{"compound": "gas-phase dissociative ionization e⁻ + CrO2HEt → CrO2Et⁺ + H + 2 e⁻", "method": "r2SCAN-D4//ωB97X-D3(BJ)", "remark": "not checked against measurements", "thermochemical onset at 0 K [eV]": 11.23}
{"compound": "amorphous InGaZnO4 of low density (4.75 g/cm³)", "system": "O atom (bonded to 2 In, 1 Ga and 1 Zn; 3.38 Å from the defect) at interstitial H (charge +1; as a hydroxyl; nearest metals In at 2.6 Å, In at 2.6 Å, In at 3.0 Å, Ga at 3.0 Å and Zn at 3.3 Å)", "method": "DFT-r2SCAN", "remark": "such values missed their lab check; a learned potential made the glass", "oxygen-17 quadrupolar coupling C_Q [MHz]": 3.37, "electric field gradient asymmetry parameter": 0.23}
{"compound": "the reaction Al(N(CH3)2)(CH3)* → Al(N(CH3)2)* + CH3* on Al/Sc-terminated Al3Sc(111)", "method": "r2SCAN+rVV10//rev-vdW-DF2", "remark": "the same calculation in rev-vdW-DF2 missed its lab check", "Ea from the adsorbed reactant [eV]": 1.33}
{"compound": "amorphous MoO3 with 4.1 OH per nm² (a model of molybdenum's native oxide)", "system": "reaction O-H* + MoO2(acac)2 → O-MoO2(acac)* + Hacac (MoO2(acac)2 = bis(acetylacetonato)dioxomolybdenum), 1.46 nm² cell", "method": "ωB97M-V//r2SCAN+rVV10", "remark": "not checked against measurements; one patch of a glass that a learned potential made", "energy of the adsorbed products relative to the separated reactants [eV]": -0.90}